When the solute Au on the (111) surface of Cu (space group Fm-3m) (unreconstructed, with the B step (close-packed, with a triangular microfacet), on the vicinal (332) surface with terraces 11.7 Å wide, one Au per 7.6 Å of step, with Au as an adatom on the terrace, in an hcp hollow) is calculated with DFT-PBEsol, the z − z(unrelaxed terrace) is 1.96 Å and the minimum Au-Cu distance is 2.49 Å.